Calculated properties

rutile germanium dioxide(110) surface, film thickness 9.5 Å by GGA-PBE => VBM depth below vacuum 7.63 eV
TiGeSi(010) surface in Fdd2, film thickness 10.7 Å by GGA-PBE => DOS within ~0.2 eV of E_F 0.627 states/eV per atom
Ga2AlAsSb2 in P3m1, Si atom occupying a Sb lattice site (next to 3 Al and 1 Ga), site fraction 1/8 by PET-OMAD-S (machine-learned potential) => energy of substitution 0.78 eV
In2GaPAs2(11-20) surface in P3m1, film thickness 8.4 Å by HSE => calculated energy band gap 1.67 eV
Sc3AlN4 in P-43m, neutral Ar interstitial, 32-atom cell, from the pure elements by PET-OMat-S+D3(BJ) (machine-learned potential) => defect formation enthalpy ΔH_f 5.22 eV
spinel Cu2GeO4 in I4_1/amd by vdW-DF-cx => DOS within ~0.4 eV of E_F 0.589 states/eV per atom
AuCu3-type YSn3 in Pm-3m, (111) surface, 8.0 Å film by r²SCAN => average nearest-neighbour interatomic distance 3.173 angstrom, distance between the top and bottom atomic planes of the slab 5.653 angstrom, shortest interatomic distance 3.134 angstrom
carbon (C), substitutional P in a sheet, dopant: P, 3.12% by PW91 (remark: doubtful) => calculated largest spacing between adjacent energy levels near the Fermi level 0.383 eV